r²SCAN+rVV10 predicts that a film of cubic BeSe(111)B on monoclinic V₂O₅(001), fit 2 has a work of separation of 0.891 J/m², a shortest distance across of 1.55 Å and an interface dipole of -1.04 eV.

r²SCAN+rVV10 predicts that a film of orthorhombic FeP₂(010) on perovskite LaRhO₃(110) has a work of separation of 1.84 J/m², a shortest distance across of 1.56 Å and an interface dipole of 1.62 eV.

r²SCAN+rVV10 with HSE06 band edges gives the hexagonal AuSn(101̄1)/cubic ScAuSn(100) interface (remark: this method failed a lab check: a barrier's change between two metals on one substrate) an electron barrier of 0.205 eV and a hole barrier of -0.0496 eV.

r²SCAN+rVV10 predicts that P63/mmc Pt2B(0001) on Pbam Ti9Se2(010) has a work of separation of 3.03 J/m², a shortest distance across of 2.62 Å and a contact potential of 1.38 eV.

r²SCAN+rVV10 predicts that a film of β-Mo₂N(001) on hexagonal Mg(101̄1) has a work of separation of 2.54 J/m², a shortest distance across of 2.13 Å and a contact potential of -0.296 eV.

r²SCAN+rVV10 with HSE06 band edges predicts that the Rh(001)–KCl(001) interface has an electron barrier of 2.40 eV.

r²SCAN+rVV10 predicts that P-3m1 PtSe2(0001) on Fm-3m BaS(100) has a shortest distance across of 3.47 Å and an interface dipole of 0.922 eV.

r²SCAN+rVV10 predicts that a film of rhombohedral LaAlO₃(0001) on hexagonal BeO(0001)B, fit 2 has a work of separation of 1.91 J/m², a shortest distance across of 1.54 Å and an interface dipole of -0.792 eV.

r²SCAN+rVV10 with HSE06 band edges predicts that the fcc Pd(111)/trigonal La₂O₂Se(0001) interface (remark: this method failed a lab check: a barrier's change between two metals on one substrate) has an electron barrier of 2.08 eV and a hole barrier of 1.18 eV.

r²SCAN+rVV10 predicts that a film of cubic YPd₃(100) on orthorhombic BaH₂(100) (remark: this method failed a lab check: work of separation) has a work of separation of 1.99 J/m².

r²SCAN+rVV10 predicts that a film of hexagonal Cr₂AlC(0001) on trigonal Ag₂F(101̄0) has a work of separation of 2.97 J/m², a shortest distance across of 1.71 Å and a contact potential of -0.462 eV.

r²SCAN+rVV10 predicts that a film of α2-Ti₃Al(0001) on hexagonal Ti(0001), fit 2 has a work of separation of 4.71 J/m², a shortest distance across of 2.85 Å and a contact potential of -0.394 eV.

r2SCAN gives tetragonal CuZrGeAs(110) [P4/nmm, no. 129] a surface energy of 1.39 J/m2.

r²SCAN+rVV10 predicts that a film of cubic PbSe(100) on cubic NaF(100), fit 2 has a work of separation of 0.287 J/m², a shortest distance across of 3.02 Å and an interface dipole of 0.585 eV.

r²SCAN+rVV10 with HSE06 band edges gives the orthorhombic ZrGe₂(001)/monoclinic B₄C(010) interface (remark: this method failed a lab check: a barrier's change between two metals on one substrate) an electron barrier of 2.04 eV and a hole barrier of 1.74 eV.

r²SCAN+rVV10 with HSE06 band edges predicts that HfSeS on PtS2 has an electron barrier from the lower sheet into the upper of -0.454 eV.

r2SCAN gives orthorhombic GaZr₃N [Cmcm, no. 63] a formation energy of -1.19 eV/atom.

r²SCAN+rVV10 predicts that a film of monoclinic TaAs₂(201̄) on hexagonal Zr₅Al₃C(101̄0) has a work of separation of 2.88 J/m², a shortest distance across of 2.33 Å and a contact potential of 0.532 eV.

r²SCAN+rVV10 gives a film of cubic CsCl(110) on cubic ZnSe(110) a work of separation of 0.259 J/m², a shortest distance across of 3.74 Å and an interface dipole of -0.367 eV.

r2SCAN gives double perovskite barium indium niobate a volume of 14.3 Å³/atom.

r²SCAN+rVV10 predicts that a film of CsCl-type TmTl(110) on tetragonal Ba₄As₂O(001), fit 2 has a shortest distance across of 2.75 Å and an interface dipole of 1.80 eV.

r²SCAN with HSE06 band edges predicts that ZrSi on top of Cd₂SeTe(001) (remark: this method failed a lab check: a barrier's change between two contacts on one III–V crystal; this method failed a lab check: a barrier's change between two nitrides or other such compounds on Si or Ge) has an electron barrier of 0.197 eV and a hole barrier of 0.900 eV.

r²SCAN+rVV10 with HSE06 band edges predicts that hexagonal MoS₂(0001) deposited on rhombohedral Ba₂PCl(0001) has a valence offset (film less substrate) of -0.654 eV and a conduction offset (film less substrate) of -1.02 eV.

r²SCAN+rVV10 with HSE06 band edges gives cubic LaAlO₃(110) deposited on trigonal SiO₂(101̄0) a valence offset (film less substrate) of 1.81 eV and a conduction offset (film less substrate) of -1.18 eV. Experiment gives the interface of SiO2 with LaAlO3 a valence band offset of 2.5 eV (LaAlO3's edge is the higher).

r²SCAN+rVV10 gives a film of rhombohedral Zr₃O(101̄1) on orthorhombic PtSi(011), fit 2 a work of separation of 3.63 J/m², a shortest distance across of 2.57 Å and a contact potential of -1.30 eV.

HSE06 + SOC gives the Ge–Ge₀.₉₆₈₇₅Si₀.₀₃₁₂₅ heterointerface grown on Si₀.₇₅Ge₀.₂₅(001) an electron barrier from the first layer into the second of -0.0162 eV, a hole barrier from the first layer into the second of 0.0361 eV, a calculated first layer's gap of 0.583 eV and a calculated second layer's gap of 0.603 eV.

HSE06 + SOC gives the Ga₀.₁₈₇₅Al₀.₈₁₂₅As–GaSb₀.₃₇₅As₀.₆₂₅ heterointerface grown on GaAs(001) an electron barrier from the first layer into the second of -0.0748 eV, a hole barrier from the first layer into the second of -1.03 eV, a calculated first layer's gap of 1.97 eV and a calculated second layer's gap of 0.859 eV.

r²SCAN+rVV10 predicts that Immm Li2PdO2(001) on Pm-3m BaSnO3(100) has a work of separation of 1.93 J/m², a shortest distance across of 1.94 Å and an interface dipole of -0.161 eV.

r²SCAN+rVV10 with HSE06 band edges predicts that the hexagonal LiPd(101̄1)/cubic MgAl₂O₄(111) interface, fit 3 (remark: this method failed a lab check: a barrier's change between two metals on one substrate) has an electron barrier of 3.60 eV and a hole barrier of 3.67 eV.

r²SCAN+rVV10 with HSE06 band edges gives rhombohedral MgTiO₃(101̄4) deposited on orthorhombic OsP₂(010), fit 2 a valence offset (film less substrate) of -3.03 eV and a conduction offset (film less substrate) of 0.856 eV.

r²SCAN+rVV10 predicts that a film of rock-salt InTe(100) on rhombohedral CuGaO₂(011̄2) (remark: this method failed a lab check: work of separation) has a work of separation of 0.503 J/m².

r2SCAN predicts that tetragonal Ti₂EuSb₂O [P4/mmm, no. 123] has a mass that the first step takes up as Al of 1.6 %.